DFT results

Calculations on an In atom (bonded to 5 O; to 6 O without the defect; 3.89 Å from the defect) at an O vacancy holding two H (charge 0; as two H on metals; the missing O was bonded to 1 In, 1 Ga and 1 Zn; nearest metals Zn at 2.6 Å, In at 2.6 Å, Ga at 2.7 Å, Zn at 2.9 Å and Zn at 3.2 Å) in InGaZnO$_4$ in a low-density amorphous state at 5.53 g/cm³ with LAK on r2SCAN geometries (remark: such values missed their lab check, which had only other elements; a learned potential made the glass) yield a ¹¹⁵In nuclear quadrupole coupling constant (C_Q) of 341 MHz.